Simulation summary

amorphous InGaZnO4 (cooled at 3 K/ps), O atom (bonded to 1 In, 1 Ga and 2 Zn; 2.91 Å from the defect) at interstitial H (charge -1; as H on metal; nearest metals Zn at 1.6 Å, Zn at 1.8 Å, Ga at 3.0 Å, Zn at 3.4 Å and Zn at 3.4 Å) by LAK on r2SCAN geometries (remark: such values missed their lab check; a learned potential made the glass; usually not the lowest form at this charge; includes a lasting rearrangement of the glass) → ¹⁷O quadrupole coupling constant (C_Q) -2.59 MHz